Crystal	Functional	Remark	Work of separation [J/m²]
P-3m1 SiTe2(10-10) on F-43m CdSe(110)	r2SCAN+rVV10	this method failed a lab check: work of separation	0.20